Simulation summary

With r2SCAN+rVV10, we obtain for VSSe (space group P3m1) (remark: doubtful) a net magnetic moment μ of 0.30 μB/atom.